Simulation summary

With rev-vdW-DF2//r²SCAN+rVV10, we obtain for the reaction HfCl4 → HfCl3* + Cl* at a full inhibitor layer of butanethiol (bound by BuSH + OH* → C4H9S* + H2O; 5.2 per nm²) on amorphous InGaZnO4 with 6.9 OH/nm² (A = 1.16 nm² per cell) (remark: not checked against measurements; a surface atom is drawn up, over an unknown barrier; in the adsorbed product the ligand only bridges to the surface; one patch of a glass that a learned potential made; the slab has a lower form) a reaction energy to the adsorbed products, relative to the separated reactants of 0.09 eV.